According to r²SCAN, trigonal NaScTe₂ (P3̄m1) has a ΔH_f of -1.42 eV atom⁻¹.

According to r²SCAN+D3(BJ), monoclinic PtSnTe₆Zr (Cm) has a ΔH_f of -0.50 eV atom⁻¹.

At the GGA-PBEsol level, monoclinic CdO₂S₂Sr₂Zn (Cm) shows a ΔH_f of -1.78 eV atom⁻¹.

According to PET-OMAD-S (machine-learned potential), In3Ga2As4Sb (R3m) has a ΔH_f of -0.17 eV atom⁻¹.

At the r²SCAN level, monoclinic AlAu₂Mg (Cm) shows a ΔH_f of -0.46 eV atom⁻¹.

According to GGA-PBEsol, TiZn2Al (P4/mmm) has a ΔH_f of -0.35 eV atom⁻¹.

At the LDA level, ZnHfN2 (I41/amd) (remark: doubtful: it includes the strain energy of another functional's geometry) shows a ΔH_f of -1.19 eV atom⁻¹.

At the SCAN+rVV10 level, trigonal AlPSi (P3m1) shows a ΔH_f of -0.44 eV atom⁻¹.

At the r²SCAN+rVV10 level, orthorhombic CdMg₂O₄Zn (Pmmm) shows a ΔH_f of -2.16 eV atom⁻¹.

According to rMS-RPBEl, GaSiO3 (P-31m) has a ΔH_f of -2.12 eV atom⁻¹.

At the GGA-PBEsol level, tetragonal AsCuPdSe (P4/nmm) shows a ΔH_f of -0.05 eV atom⁻¹.

According to r²SCAN, tetragonal FeRbSe₂ (I4̄m2) (remark: not the ground state; doubtful: it relaxed to a cell whose proportions differ from the given one's by over 8%) has a ΔH_f of -0.75 eV atom⁻¹.

According to r²SCAN, In2GaP2As (P3m1) has a ΔH_f of -0.37 eV atom⁻¹.

At the r²SCAN level, trigonal HfNW (P31m) shows a ΔH_f of -0.83 eV atom⁻¹.

According to RPA@r²SCAN, tetragonal GeN₂Sr (I4̄2d) has a ΔH_f of -0.68 eV atom⁻¹.

At the HSE06 level, monoclinic GeHfSiZr₃ (C2) shows a ΔH_f of -0.83 eV atom⁻¹.